Task: estimate the r²SCAN result for a neutral Fe-site vacancy in Al₁₄Fe₆Ni₇ [R3̄].
Answer: vacancy-induced Δμ_tot 1.31 μB

Task: estimate the r2SCAN+rVV10 result for a Cd₂LaPt(001) slab [Cmcm].
Answer: WF 3.72 eV

Task: estimate the r²SCAN result for B₅SbSc₃ [Cmcm].
Answer: magnetic moment per atom 0.00 μB/atom

Q: What does r2SCAN+rVV10 give for Al₃Gd₄O₁₆Ta₂Tl [C2/c]?
A: The calculated band gap Eg is 3.39 eV.